DFT results

transition-state theory on ωB97M-V//r2SCAN+rVV10 run on methyl-functionalized amorphous SiO2 (model of SiOCH) with 2.8 Si-CH3/nm² and 1.4 OH/nm², reaction PH2(tBu) → C4H10P* + H* (by P-H scission, with the H going to the surface's O, opening one of the surface's Si-O bonds; PH2(tBu) = (tert-butyl)phosphine), surface cell area 1.45 nm², p = 10 Pa (remark: r2SCAN+rVV10 missed its lab check on sticking probabilities; one patch of a glass that a learned potential made; the slab may have a lower form; with estimated vibrations) finished: log10 of the rate constant of the reaction from the adsorbed state in s⁻¹ (250 °C) = -18.9